First-principles data

Within r2SCAN, CaCu6Si2 (space group P4/mmm, tetragonal) (remark: −0.49 eV on another face) is found to have an energy of hydrogen adsorption with the regularized-restored SCAN (r²SCAN) functional of -0.26 eV.
ScPtIn(11-21) surface (space group P-62m, hexagonal) was studied in r2SCAN, where its energy of hydrogen adsorption with the regularized-restored SCAN (r²SCAN) functional equals -0.55 eV.
Sr3Pd4P4(114) surface (space group Immm, orthorhombic) (slab: large) was studied in r2SCAN, where its energy of hydrogen adsorption with the regularized-restored SCAN (r²SCAN) functional equals -0.45 eV, its energy of sulfur adsorption with the regularized-restored SCAN (r²SCAN) functional equals -1.282 eV and its r²SCAN adsorption energy difference ΔE_H* − ΔE_S* equals 0.83 eV.
Within r2SCAN, the (100) surface of CrCo5 (space group Amm2) is found to have an energy of hydrogen adsorption with the regularized-restored SCAN (r²SCAN) functional of -0.94 eV, an energy of sulfur adsorption with the regularized-restored SCAN (r²SCAN) functional of -2.34 eV and a r²SCAN adsorption energy difference ΔE_H* − ΔE_S* of 1.40 eV.
The (110) surface of Nb (space group Im-3m) was studied in r2SCAN, where its energy of hydrogen adsorption with the regularized-restored SCAN (r²SCAN) functional equals -1.01 eV, its energy of oxygen adsorption with the regularized-restored SCAN (r²SCAN) functional equals -2.45 eV and its r²SCAN adsorption energy difference ΔE_H* − ΔE_O* equals 1.45 eV.
Within r2SCAN, Nb4AlC3(10-10) surface (space group P63/mmc, hexagonal) is found to have an energy of hydrogen adsorption with the regularized-restored SCAN (r²SCAN) functional of -0.64 eV.
Within r2SCAN, Mn3Fe(110) surface (space group Pmmm, orthorhombic) is found to have an energy of hydrogen adsorption with the regularized-restored SCAN (r²SCAN) functional of -0.903 eV, a ΔE_ads(CO) at the r²SCAN level of -1.59 eV and a difference in adsorption energy (H minus CO) at the r2SCAN level of 0.69 eV.
Within r2SCAN, NbAs (space group I41md, tetragonal) is found to have an energy of hydrogen adsorption with the regularized-restored SCAN (r²SCAN) functional of -1.083 eV.
Within r2SCAN, D022-TiGa3(112) surface is found to have an energy of hydrogen adsorption with the regularized-restored SCAN (r²SCAN) functional of -0.21 eV, an energy of sulfur adsorption with the regularized-restored SCAN (r²SCAN) functional of -1.80 eV and a r²SCAN adsorption energy difference ΔE_H* − ΔE_S* of 1.58 eV.
YCo6P4(20-21) surface (space group P-6m2, hexagonal) was studied in r2SCAN, where its energy of hydrogen adsorption with the regularized-restored SCAN (r²SCAN) functional equals -1.05 eV, its energy of oxygen adsorption with the regularized-restored SCAN (r²SCAN) functional equals -1.21 eV and its r²SCAN adsorption energy difference ΔE_H* − ΔE_O* equals 0.16 eV.
Within r2SCAN, Fe2Al13(212) surface (space group P-1, triclinic) is found to have an energy of hydrogen adsorption with the regularized-restored SCAN (r²SCAN) functional of -0.20 eV, a ΔE_ads(CH3) at the r²SCAN level of 0.16 eV and a difference in adsorption energy (H minus CH3) at the r2SCAN level of -0.37 eV.
MnTe2(101) surface (space group Pnnm, orthorhombic) (slab: large) was studied in r2SCAN, where its energy of hydrogen adsorption with the regularized-restored SCAN (r²SCAN) functional equals 0.71 eV, its energy of nitrogen adsorption with the regularized-restored SCAN (r²SCAN) functional equals 2.39 eV and its r²SCAN adsorption energy difference ΔE_H* − ΔE_N* equals -1.683 eV.
Within r2SCAN, the (110) surface of BaPtAs (space group P213) (slab: large) is found to have an energy of hydrogen adsorption with the regularized-restored SCAN (r²SCAN) functional of -0.482 eV.
Zn2VO4(110) surface (space group Imma, orthorhombic) (slab: large) was studied in r2SCAN, where its energy of hydrogen adsorption with the regularized-restored SCAN (r²SCAN) functional equals -0.22 eV.
Within r2SCAN, Mn6AgGeN2(001) surface (space group P4/mmm, tetragonal) (slab: large) is found to have an energy of hydrogen adsorption with the regularized-restored SCAN (r²SCAN) functional of -0.16 eV, an energy of nitrogen adsorption with the regularized-restored SCAN (r²SCAN) functional of -0.69 eV and a r²SCAN adsorption energy difference ΔE_H* − ΔE_N* of 0.53 eV.
Within r2SCAN, the (21-31) surface of ZrTe (space group P-6m2) is found to have an energy of hydrogen adsorption with the regularized-restored SCAN (r²SCAN) functional of -0.95 eV.